## Sn2O3 (P21/c)
HSE06 results
calculated energy band gap: 2.60 eV

## La5IrAu2 (No. 55)
r2SCAN+rVV10 results
V/N: 29.5 Å³ per atom

## Mo2AlGe3 (No. 1)
r2SCAN results
calculated density: 8.09 g/cc
formation energy with respect to competing phases: 16 meV per atom
atomization energy per atom: 4.60 eV atom⁻¹
density of states at the Fermi level: 0.31 per eV per atom

## CsHf2Br9 (P2/c)
r2SCAN+rVV10 results
total magnetic moment per atom: 0.00 μB/atom

## Cu8Ge3 (C2/m)
r2SCAN+rVV10 results
total magnetic moment per atom: 0.00 μB/atom

## HfCoSn (No. 190), no spin
r2SCAN results
E_f: -0.36 eV atom⁻¹

## Rb2Zn5As4 (No. 63)
r2SCAN results
total magnetic moment per atom: 0.00 μB/atom

## HoGa2 (P6/mmm), (10-11) surface
RPBE results
RPBE molecular adsorption energy of CO2: -1.14 eV